DFT results

[r2SCAN] TlEuMo₂O₈ (Pbcn): elastic constant C11 = 95.8 GPa, elastic constant C12 = 24.6 GPa, elastic constant C13 = 33.2 GPa, elastic constant C22 = 36.5 GPa, elastic constant C23 = 26.3 GPa, elastic constant C33 = 72.3 GPa